- C24H12Br2O6 (space group P-1): r2SCAN+rVV10 shifted to the HSE06 gap long-wavelength index of refraction 1.81, high-frequency relative permittivity 3.26, index of refraction at 589 nm 1.85, long-wavelength Δn 0.347, birefringence Δn at 589 nm 0.389, Abbe number V_d 23
- CaCrP2O8 (space group P-3): r2SCAN+U shifted to the HSE06 gap long-wavelength index of refraction 2.10, high-frequency relative permittivity 4.42, index of refraction at 589 nm 2.40, long-wavelength Δn 0.012, birefringence Δn at 589 nm 0.224, photon energy at which the direct absorption coefficient reaches 1 μm⁻¹ 1.98 eV